Simulation summary

an As dangling bond (backed by one As, one Ga and one In) with S in place of the As near the interface of Al2O3 on As-terminated In0.5Ga0.5As(001) (1.3 Å into the In0.5Ga0.5As from interface 2, the lower As-terminated (001) face of In0.5Ga0.5As against Al2O3) was studied in r2SCAN meta-GGA (remark: one site in one model; shallow levels aren't counted), where its stable charge across the gap of In0.5Ga0.5As equals 0.00 e.